First-principles data

| crystal | symmetry | system | method | remark | ⁹¹Zr isotropic hyperfine coupling constant [MHz] |
|---|---|---|---|---|---|
| monoclinic ZrO2 | P21/c | La on Zr's site next to interstitial H, charge +1, spin 1/2, about C1 symmetry, nucleus: Zr with 7 O at 2.03 to 2.45 Å, 2.06 Å from the atom with the most spin | PBEsol on HSE06 geometries | a lower, rearranged state exists; the isotropic part is numerically unsure by about 3 MHz; the isotropic part lacks core polarization | 9.23 |